First-principles data

Crystal  Symmetry  System  Method  Remark  Result
rutile TiO2  P42/mnm  substitutional F impurity at the O site, charge 0, spin 1/2, about Cs symmetry, nucleus: Ti with 6 O at 1.88 to 2.01 Å, 2.84 Å from the atom with the most spin  PBEsol on HSE06 geometries  hardly checked against measurements for such a metal; much of the isotropic part may be the PAW potential's error; the orbital term is left out, and may be large  ⁴⁷Ti isotropic hyperfine coupling constant 4.92 MHz
antiferrodistortive SrTiO3  -  Ti vacancy defect, charge -3, spin 1/2, about C1 symmetry, nucleus: Ti with 6 O at 1.85 to 2.07 Å, 3.94 Å from the atom with the most spin  DD-PBE0 on HSE06 geometries  this charge is never the stable one; some of the distortion may be the host's own  ⁴⁷Ti isotropic hyperfine coupling constant 1.00 MHz; A_dip(⁴⁷Ti) (A∥ = A_iso + 2A_dip) -0.32 MHz; quadrupole coupling constant eQV_zz/h for titanium-47 -8.00 MHz; spin density integrated over the atom's Voronoi cell -0.006 electrons
β-Si3N4  -  substitutional Ti impurity at the Si site, charge -2, spin 1, about Cs symmetry, nucleus: Ti with 5 N at 1.96 to 2.67 Å, part of the defect and with the most spin  HSE  transition-metal guests' couplings missed their lab check; much of the isotropic part may be the PAW potential's error; the orbital term is left out, and may be large  ⁴⁷Ti isotropic hyperfine coupling constant 30.3 MHz
monoclinic HfO2  P21/c  substitutional Ti impurity at the Hf site, charge +1, spin 1/2, about C1 symmetry, nucleus: Ti with 7 O at 1.88 to 2.24 Å, part of the defect, 2.07 Å from the atom with the most spin  PBEsol on HSE06 geometries  transition-metal guests' couplings missed their lab check; much of the isotropic part may be the PAW potential's error; the orbital term is left out, and may be large  ⁴⁷Ti isotropic hyperfine coupling constant 2.01 MHz
gallium nitride GaN  -  Ti interstitial, charge +3, spin 1/2, about Cs symmetry, nucleus: Ti with 6 N at 1.83 to 2.68 Å and 5 Ga at 2.46 to 2.58 Å, part of the defect and with the most spin  HSE  transition-metal guests' couplings missed their lab check; much of the isotropic part may be the PAW potential's error; the orbital term is left out, and may be large  ⁴⁷Ti isotropic hyperfine coupling constant 40.0 MHz
4H-SiC  P63mc  Ti interstitial, 4H polytype, charge +3, spin 1/2, about Cs symmetry, nucleus: Ti with 6 C at 1.96 to 2.42 Å and 6 Si at 2.23 to 2.54 Å, part of the defect and with the most spin  r2SCAN on HSE06 geometries  transition-metal guests' couplings missed their lab check; a mean over unlike nuclei or directions; much of the isotropic part may be the PAW potential's error; the orbital term is left out, and may be large; in a test radical the isotropic part was over 25% off the all-electron value  ⁴⁷Ti isotropic hyperfine coupling constant 12.8 MHz
monoclinic ZrO2  P21/c  substitutional Ti impurity at the Zr site, charge +2, spin 1, about C1 symmetry, nucleus: Ti with 7 O at 1.89 to 2.17 Å, part of the defect, 2.11 Å from the atom with the most spin  PBEsol on HSE06 geometries  transition-metal guests' couplings missed their lab check; a lower, rearranged state exists; much of the isotropic part may be the PAW potential's error; the orbital term is left out, and may be large  ⁴⁷Ti isotropic hyperfine coupling constant 2.58 MHz
ordered Hf0.5Zr0.5O2  Pc  substitutional Ti impurity at the Hf site, polar orthorhombic phase, Hf and Zr in alternate (001) planes, charge -2, spin 1, about C1 symmetry, nucleus: Ti with 7 O at 2.15 to 2.41 Å, part of the defect and with the most spin  PBEsol on HSE06 geometries  transition-metal guests' couplings missed their lab check; much of the isotropic part may be the PAW potential's error; the orbital term is left out, and may be large  ⁴⁷Ti isotropic hyperfine coupling constant 28.5 MHz
cubic In2O3  -  pair made of an In vacancy defect and a substitutional Ti impurity at the In site, charge -1, spin 1/2, on the In site with 6 O at a mean 2.18 Å and the In site with 6 O at a mean 2.19 Å, about C1 symmetry, nucleus: Ti with 6 O at 1.82 to 2.22 Å, part of the defect, 5.28 Å from the atom with the most spin  PBEsol on HSE06 geometries  transition-metal guests' couplings missed their lab check; this charge is never the stable one  ⁴⁷Ti isotropic hyperfine coupling constant 0.09 MHz; A_dip(⁴⁷Ti) (A∥ = A_iso + 2A_dip) -0.03 MHz
Si2N2O  Cmc21  Ti on Si's site, charge -2, spin 1, about C1 symmetry, nucleus: Ti with 1 O at 1.91 Å and 3 N at 2.05 to 2.08 Å, part of the defect and with the most spin  DD-PBE0 on HSE06 geometries  transition-metal guests' couplings missed their lab check; this charge is never the stable one; the ground state is unsure; much of the isotropic part may be the PAW potential's error; the orbital term is left out, and may be large  ⁴⁷Ti isotropic hyperfine coupling constant 34.1 MHz